Computed values

Within PBE0-D3(BJ)//ωB97X-D3(BJ), the gas-phase dissociative ionization e⁻ + GaPhCl2 → GaCl2 + Ph⁺ + 2 e⁻ (remark: not checked against measurements) is found to have a thermodynamic threshold energy at 0 K of 11.80 eV. A germanium–silicon defect pair (Ge(Si)–Si(i)) in Si-I (charge -1, spin 1/2, about Cs symmetry, nucleus: Si with 4 Si at 2.34 to 2.36 Å, 5.05 Å from the atom with the most spin, mean of 2 alike) was studied in DD-PBE0 on HSE06 geometries (remark: probably depends on the cell's size; sensitive to the k-mesh), where its Voronoi atomic spin population ρ equals 0.009 electrons. wurtzite Al0.67Sc0.33N with La on 12.5% of the cation sites (stress-free, one quasi-random Al26Sc16La6N48 cell) was studied in DFT-PBEsol (remark: the same calculation in r2SCAN+rVV10 missed its lab check), where its ε_xx^∞ (x ⊥ c) equals 6.17 and its optical dielectric constant along the c-axis equals 6.38. gaseous Al(CH2CHCH2)(C2H5)2 (10 Pa partial pressure, N2 buffer gas at 100 Pa) was studied in unimolecular rate theory on ωB97M-V//PBE0-D3(BJ) (remark: this method missed its lab check on main-group rates), where its log10 of the upper-bound overall first-order rate of one-step unimolecular decomposition in s⁻¹ at 100 °C equals -6.4, its log10 of the upper-bound overall first-order rate of one-step unimolecular decomposition in s⁻¹ at 200 °C equals -2.3, its log10 of the upper-bound overall first-order rate of one-step unimolecular decomposition in s⁻¹ at 300 °C equals 0.4, its log10 of the upper-bound overall first-order rate of one-step unimolecular decomposition in s⁻¹ at 400 °C equals 2.2 and its temperature for an upper-limit total one-step unimolecular decomposition rate of 0.01 s⁻¹ equals 210 °C. an isolated Cl⁰–Pd⁰ atom pair (lowest electronic state found, relative to the separated-atom limit) was studied in scalar-relativistic r2SCAN (remark: not checked against measurements), where its interaction energy at a separation of 0.6 Å equals 814.3 eV, its interaction energy at a separation of 0.7 Å equals 492.3 eV, its interaction energy at a separation of 0.8 Å equals 292.4 eV, its interaction energy at a separation of 0.9 Å equals 173.6 eV, its interaction energy at a separation of 1 Å equals 105.3 eV and its interaction energy at a separation of 1.1 Å equals 65.27 eV. The reaction O-H* + (O)2Al(OiPr)* → (O)3Al* + iPrOH (later ligand exchange; following O-H* + AlMe2(OiPr) → O-AlMe(OiPr)* + CH4 and then O-H* + O-AlMe(OiPr)* → (O)2Al(OiPr)* + CH4; the grafted Al is bonded to two O, one OH and one Si of the surface) on amorphous SiO2 with 4.1 OH groups per square nanometer (lateral cell area of 1.45 nm²) was studied in transition-state theory on r2SCAN+rVV10 (remark: this method missed its lab check on barriers; one patch of a glass that a learned potential made; the products lie above the transition state), where its base-10 logarithm of the barrier-crossing rate constant in s⁻¹ at 100 °C equals 7.6, its base-10 logarithm of the barrier-crossing rate constant in s⁻¹ at 200 °C equals 8.5, its base-10 logarithm of the barrier-crossing rate constant in s⁻¹ at 300 °C equals 9.1 and its base-10 logarithm of the barrier-crossing rate constant in s⁻¹ at 400 °C equals 9.5. the gas-phase dissociation InCl3(OMe2)⁻ → InCl2(OMe2) + Cl⁻ was studied in ωB97M-V//ωB97X-D3(BJ) (remark: not checked against measurements), where its 0 K dissociation energy equals 1.93 eV. Within r2SCAN+rVV10, one Cr atom on substrate-free graphene with a hexagonal six-atom vacancy whose 6 undercoordinated edge atoms are exchanged for N (remark: this method missed its lab check) is found to have a binding energy at the most stable site, relative to the free atom (positive = bound) of 4.50 eV, an E_f at the lowest-energy site (μ_Cr = bulk Cr) of -0.75 eV and a ΔE_min (ref. adatom on pristine sheet) of -4.08 eV. Within transition-state theory on optB88-vdW//r2SCAN+rVV10, the reaction RuO4 → RuO3* + O* at a full inhibitor layer of trimethoxy(phenyl)silane (bound by SiPh(OMe)3 → SiC8H11O2* + CH3O*; 1.1 per nm²), less one molecule per cell, on clean TiN (100) facet (lateral cell area 1.78 nm², under 10 Pa of gas) (remark: not checked against measurements; an unconfirmed saddle; other bonds change too; with estimated vibrations) is found to have a log10 of the net rate per site in s⁻¹ at 150 °C, ignoring competing reactions of 4.3, a log10 of the net rate per site in s⁻¹ at 250 °C, ignoring competing reactions of 4.3 and a log10 of the net rate per site in s⁻¹ at 350 °C, ignoring competing reactions of 4.2. A Zn atom (neighbours O at 1.89, 1.90, 1.95 and 2.27 Å; nearest metal Zn at 2.97 Å; 2.9 Å from the defect) at interstitial H (charge +1; as a hydroxyl; nearest metals Ga at 2.4 Å, Zn at 2.5 Å, Zn at 2.6 Å, In at 2.9 Å and Zn at 2.9 Å) in amorphous InGaZnO4 quenched at 270 K/ps was studied in HSE06 on r2SCAN geometries (remark: such values missed their lab check; a learned potential made the glass; includes a lasting rearrangement of the glass), where its ⁶⁷Zn quadrupolar coupling constant C_Q equals 40.7 MHz and its quadrupolar asymmetry equals 0.42. A carbon–hydrogen defect pair (C(Si)–H(i)) in 4H-CSi (charge-state-specific ground-state geometry) was studied in DD-r2SCAN (remark: its two charges lie on unlike sites or axes; not checked against measurements), where its acceptor ionization energy (0/−) equals 2.78 eV, its pressure coefficient of the energy separation from the VBM up to the (0/-1) level equals 11 meV/GPa and its pressure coefficient of the depth of the (0/-1) charge transition level below the conduction band edge equals -8 meV/GPa. The reaction O-H* + Mo(NMe2)4 → O-Mo(NMe2)3* + HNMe2 (Mo(NMe2)4 = tetrakis(dimethylamido)molybdenum) on wurtzite CoO(0001) with 5.7 bridging OH per nm² (a model of cobalt's native oxide) (1.40 nm² cell) was studied in optB88-vdW//r2SCAN+rVV10 (remark: r2SCAN+rVV10 missed its lab check on barriers; a spin crossing wasn't calculated; an electron probably moves on adsorption; includes a rearrangement of the surface; its electronic state is in doubt; this method nearly closes the oxide's gap), where its surface reaction barrier starting from the adsorbed state equals 0.96 eV. Within rev-vdW-DF2 on r2SCAN+rVV10 geometries, the reaction Si-C + NH3 → Si-NH2 + H-C of one molecule with one Si-C bond in amorphous SiBCN with 8 at.% H (Si28B24N54C8H10 model) (at one 1.77 Å bond picked for a low transition state and for a low product, with the attacked Si bonded to 2 N and 1 C, and the leaving C to 1 B and 2 Si at angles of 110° and 117° to the bond) (remark: barely checked against measurements; the glass is a bond-switching model; this glass's gap and easiest reactions may be those of defects; probably about 0.2 eV too low, to judge by coupled cluster on molecules; the attacked bond doesn't fully break) is found to have a ΔE‡ (relative to the separated gas molecule and glass) of -0.31 eV and a transition-state energy above the molecule's lowest state beside the bond of 1.39 eV. AlMe2Cl adsorbed on fluorinated α-Al2O3(0001), with 5.1 terminal F and 5.1 bridging F per nm² (molecular adsorbate, areal density 0.73 nm⁻²) was studied in rev-vdW-DF2//r2SCAN+rVV10 (remark: not checked against measurements; counts from the monomer, though the vapour can be largely dimers), where its adsorption energy (negative if bound) equals -1.55 eV. The hydrogen interstitial (H(i)) in wurtzite GaN in P63mc (in the q = +1 charge state) was studied in DFT-PBEsol (remark: rough, as an atom is too loosely held to be harmonic), where its radial force constant of the shortest H–N pair equals 37.9 eV/Å², its radial force constant of the shortest H–Ga pair equals 1.8 eV/Å² and its k_stretch(H–Ga) for the 2nd–4th closest Ga atoms to H equals 1.3 eV/Å². the pre-reaction complex of the gas-phase protolysis IrF6 + N2H4 → Ir(NH2NH)F5 + HF (quartet state) was studied in PW6B95-D3(BJ)//ωB97X-D3(BJ) (remark: not checked against measurements; strong spin-orbit coupling is left out), where its H_rel (298 K, separated reactants as zero) equals -210.0 kJ/mol.